{"formula": "hexagonal MoRe3B4", "sg": "P-6m2", "xc": "r2SCAN", "crystal density [g/cc]": 13.61, "energy of cohesion [eV per atom]": 6.88, "electronic DOS g(E_F) [per eV per atom]": 0.467}
{"formula": "trigonal ZrNb3In2C2", "sg": "P3m1", "xc": "r2SCAN", "crystal density [g/cc]": 7.91, "E_hull (compound itself excluded from the hull) [meV atom⁻¹]": 13, "energy of cohesion [eV per atom]": 6.23, "electronic DOS g(E_F) [per eV per atom]": 0.33}